First-principles data

1. ZB GaN containing 8.33% strontium and 8.33% hafnium (cation basis), stress-free, one quasi-random Ga40Sr4Hf4N48 cell: LDA (remark: not checked against measurements) energy relative to the wurtzite phase 24.9 meV per formula unit
2. zinc-blende GaAs, Pd-for-Ga substitution (Pd_Ga), charge -1, spin 1, about C3v symmetry: r2SCAN on HSE06 geometries (remark: the ground state is unsure; sensitive to the k-mesh) sum of As atomic spin populations 1.06 electrons, sum of Ga atomic spin populations 0.27 electrons, sum of Pd atomic spin populations 0.67 electrons
3. amorphous indium gallium zinc oxide with an atomic ratio of In:Ga:Zn = 3:1:1, O atom (bonded to 3 In; 2.94 Å from the defect) at interstitial H (charge -1; as H on metal; nearest metals Zn at 1.6 Å, In at 1.9 Å, In at 3.0 Å, In at 3.4 Å and In at 3.5 Å): r²SCAN (remark: such values missed their lab check; a learned potential made the glass; usually not the lowest form at this charge) electric quadrupole coupling constant C_Q of the O-17 nucleus 5.67 MHz, quadrupolar asymmetry 0.36
4. CHOH adsorbed on Ru(0001) precovered with 1.3 chd per nm², 1.59 nm² cell, chd: 1,3-cyclohexadiene: rev-vdW-DF2 (remark: this method missed its lab check on clean surfaces; an adsorbed state may be short-lived; the search may have missed a lower arrangement of the layer; the clean surface's cell may differ in width) adsorption energy difference from the bare surface (positive if weaker) 0.02 eV
5. uncovered (100) face of copper, surface Cu atom (bonded to 8 Cu, and to C of the adsorbate; 0.1 Å above the adsorbate-free surface's top heavy atom; one of 2 alike) beside the adsorbed product of the step AlMe3 → AlMe2* + Me*, coverage 0.99 per nm²: PBEsol ΔSCF on r2SCAN+rVV10 geometries (remark: its lab check passed, but had no case like this; the product may have lower forms) Cu 2p3/2 BE (vs. EF, one-point calibration to experiment) 932.57 eV, EB(Cu 2p3/2) − EB(substrate Cu 2p3/2) -0.24 eV
6. α-cristobalite SiO2(101) surface with 4.9 single silanol groups/nm², reaction O-H* + In(acac)3 → O-In(acac)2* + Hacac (first ligand exchange), 1.63 nm² cell: r2SCAN+rVV10 saddle-point distance R(H···O) of the bond formed in the reaction 1.24 Å, saddle-point distance R(In···O) of the bond formed in the reaction 2.18 Å, TS bond length of the scissile O-H bond 1.18 Å, transition-state In-O bond length, shorter of the two bonds broken 2.18 Å, transition-state In-O bond length, longer of the two bonds broken 3.48 Å, lower limit of the transition-state imaginary vibrational frequency 358 1/cm
7. Cl in-diffusion at Si-terminated PtSi(011), axes b < a < c, 1.3 Cl atoms/nm², from its most stable site on the surface to that 2.37 to 4.73 Å deep: rev-vdW-DF2 + harmonic transition-state theory (remark: not checked against measurements; rough, as the saddle is mainly a motion of other atoms; the saddle leads to a state with a displaced host atom) log₁₀(k/s⁻¹) at 200 °C -60.3, log₁₀(k/s⁻¹) at 300 °C -47.7, log₁₀(k/s⁻¹) at 400 °C -38.8
8. In-Zn-O in the amorphous phase (In:Zn at. ratio 1:5), O atom (bonded to 3 Zn; to 4 Zn without the defect; 3.85 Å from the defect) at an O vacancy with one H 3.5 Å away (charge -1; as H on metal; the missing O was bonded to 1 In and 3 Zn; the metals nearest to the vacant site are In at 1.6 Å, Zn at 1.9 Å, Zn at 2.6 Å, Zn at 2.6 Å and Zn at 3.0 Å): r²SCAN (remark: not checked against measurements; a learned potential made the glass; metals trap two of the electrons, and in HSE06 such forms are almost never as stable as charge +1; includes a lasting rearrangement of the glass; without the cell's charged background, about 0.2 eV higher per unit of positive charge; with the core hole its sign may differ) O 1s XPS binding energy shift (initial-state approximation) referenced to the mean of all O sites in the defect-free film -0.69 eV, O 1s binding energy shift in the initial-state approximation, relative to the same atom without the defect -0.07 eV
9. an O vacancy with added 2 H near the interface of amorphous SiO2 on amorphous InGaZnO4, 5.6 Å into the amorphous SiO2 from interface 2: HSE06 (remark: one site in one model; the passivant doesn't stay bonded at the defect; its depth differs with its charge) net magnetic moment (spin only) in charge state +4 0.00 Bohr magnetons
10. Al7BN8 (Cm), K on B's site, an ordered alloy, with the pure elements as reservoirs: HSE06 (remark: not converged with the cell's size; not checked against measurements) energy of defect formation with the Fermi level at the gap centre 3.32 eV, lowest-formation-energy charge state at midgap -2 e, defect formation energy at the valence band maximum (q = -2) 8.37 eV
11. amorphous In-Zn oxide (In:Zn = 1:2), O atom (neighbours Zn at 2.07 Å (which has 3 O), Zn at 2.07 Å (4 O), Zn at 2.11 Å (5 O), Zn at 2.13 Å (5 O), Zn at 2.32 Å (5 O); 2.67 Å from the defect) at an O vacancy (charge 0; the missing O was bonded to 4 Zn; nearest metals Zn at 1.4 Å, Zn at 1.6 Å, Zn at 1.7 Å, Zn at 2.3 Å and Zn at 3.1 Å): r2SCAN with half a core hole (remark: such values missed their lab check; a learned potential made the glass) chemical shift of the O K absorption edge onset vs. the same atom with the defect absent -0.48 eV, E_centroid(with defect) − E_centroid(without defect) for the same atom's O K-edge absorption -0.09 eV
12. InGaZnO4 with an amorphous structure, H atom (of a hydroxyl; nearest O at 0.967 and 2.15 Å; its O has Ga at 1.91 Å (which has 4 O), Ga at 2.12 Å (5 O)) at interstitial H (charge -1; as a hydroxyl; nearest metals Ga at 2.6 Å, Ga at 2.7 Å, In at 2.9 Å, Ga at 3.0 Å and Ga at 3.4 Å): HSE06 on r2SCAN geometries (remark: such values missed their lab check, which had only other elements; a learned potential made the glass; metals trap two of the electrons, and in HSE06 such forms are almost never as stable as charge +1; includes a lasting rearrangement of the glass) nuclear quadrupole coupling constant C_Q of ²H 0.294 MHz, quadrupolar asymmetry 0.05
13. amorphous HfO2 surface with 6.7 nm⁻² OH, modified by OH→Cl replacement at 6.7 nm⁻², recoil ejection of HfCl4 from the surface, kick along the outward normal to the group HfCl4 as a whole with ligands that it shared with its neighbours, which has 2 Hf-O and 4 Cl-Hf bonds to the surface and whose Hf lies 2.37 Å below the highest atom, 1.19 nm² cell at 0 K: HSE06 on r2SCAN geometries (remark: not checked against measurements; a learned potential made the glass) ΔE for removal of neutral HfCl4 to infinity (all atoms frozen) 12.84 eV
14. CH3CCH3 adsorbed on Al/Cu-terminated η2-CuAl (001) (b < c < a axis convention): optB88-vdW//rev-vdW-DF2 (remark: the same calculation in rev-vdW-DF2 missed its lab check) formation energy (reference species: CH4(g), H2(g)) 1.94 eV
15. silicon vacancy close to the interface between a SiO2 overlayer and 4H-SiC(11-20), 6.8 Å into the 4H-SiC from interface 1, at a site bonded to 4 C: HSE06 (remark: one site in one model; this method missed its lab check) effective Hubbard correlation energy U of the defect at charge -2 0.36 eV, effective Hubbard correlation energy U of the defect at charge -3 0.47 eV
16. CH3OH* dissociation to CH2OH* + H* on N(CH3)2/Mo(110) with 4.5 N(CH3)2 species/nm², 1.12 nm² cell: harmonic transition-state theory on rev-vdW-DF2 (remark: this method missed its lab check on clean surfaces' barriers; the layer rearranges into a higher form than its reference, and a lower one may exist) lg(k_fwd/s⁻¹) at 200 °C 7.1, lg(k_fwd/s⁻¹) at 300 °C 7.9, lg(k_fwd/s⁻¹) at 400 °C 8.5, log10 of the site-normalized backward rate constant in s⁻¹ at unit coverages, 300 °C 4.7, log10(sr) at 300 °C, with sr the reactive sticking coefficient without blocking by the layer -5.5
17. amorphous In-Ga-Zn oxide (In:Ga:Zn = 1:3:6), O atom (bonded to 2 Ga and 2 Zn; 3.73 Å from the defect) at an O vacancy with one H 3.7 Å away (charge -1; as H on metal; the missing O was bonded to 1 Ga and 3 Zn; the metals nearest to the vacant site are Ga at 1.3 Å, Ga at 1.7 Å, Zn at 2.3 Å, Zn at 3.3 Å and Zn at 3.4 Å): r²SCAN (remark: such values missed their lab check; a learned potential made the glass; metals trap two of the electrons, and in HSE06 such forms are almost never as stable as charge +1) electric quadrupole coupling constant C_Q of the O-17 nucleus 3.07 MHz, quadrupolar asymmetry 0.51
18. gaseous Mg(NHMe)(NEtMe), name: (ethylmethylamido)(methylamido)magnesium: ωB97X-D3(BJ) ZPE 4.441 eV
19. β-Si3N4(0001) with 6.0 NH2 and 6.0 NH per nm², band of the N-H stretch of weakly hydrogen-bonded NH2 bonded to Hf and Si (the higher in wavenumber of 2 such; one mode per cell) at the reacting site after the step N-H* + HfBr4 → N-HfBr3* + HBr, 1.5 nm² cell: r2SCAN+rVV10 (remark: such values missed their lab check in r2SCAN+rVV10; the product may have lower forms) vibrational frequency in the harmonic approximation 3518 1/cm, ν̃_harm with H replaced by ²H 2576 1/cm
20. amorphous indium gallium zinc oxide with an atomic ratio of In:Ga:Zn = 1:4:1, Zn atom (bonded to 4 O at 1.92 to 2.24 Å), defect-free, quenched sample 6: LAK on r2SCAN geometries (remark: such values missed their lab check; a learned potential made the glass) C_Q(⁶⁷Zn) 48.5 MHz
21. AbC BcA-stacked ZrSSe/HfSe2 heterobilayer with ZrSSe on top, ordered S-Zr-Se from the bottom, sites lettered from the bottom, anions in capitals, strained to a common lattice: HSE06-D3(BJ) on r2SCAN+rVV10 geometries (remark: not checked against measurements) electrostatic potential step Δφ across the slab (vacuum above minus below) -99.9 mV
22. interstitial H in amorphous In-Ga-Sn-Zn oxide (In:Ga:Sn:Zn = 2:1:1:2), mean over samples: r²SCAN (remark: a learned potential made the glass; the activation energy is too high, to judge by measurements on In-Ga-Zn oxides) Em (long-range, from the deepest site), q = +1 1.30 eV
23. cubic diamond (C), substitutional O atom complexed with a substitutional Sn atom (O_C–Sn_C), charge +1, spin 1/2, about Cs symmetry, nucleus: Sn with 1 O at 1.88 Å and 5 C at 1.88 to 2.58 Å, part of the defect, 2.61 Å from the atom with the most spin: DD-PBE0 on HSE06 geometries net unpaired spin inside the atomic Voronoi polyhedron 0.015 electrons
24. Ga-Zn-O in the amorphous phase (Ga:Zn at. ratio 1:2), O atom (bonded to 2 Ga and 1 Zn; 3.81 Å from the defect) at interstitial H (charge -1; as a hydroxyl; nearest metals Zn at 2.5 Å, Ga at 2.5 Å, Zn at 2.6 Å, Ga at 2.7 Å and Zn at 2.8 Å): r²SCAN (remark: such values missed their lab check; a learned potential made the glass; it may ionize in a larger cell; metals trap two of the electrons, and in HSE06 such forms are almost never as stable as charge +1) electric quadrupole coupling constant C_Q of the O-17 nucleus 5.32 MHz, quadrupolar asymmetry 0.60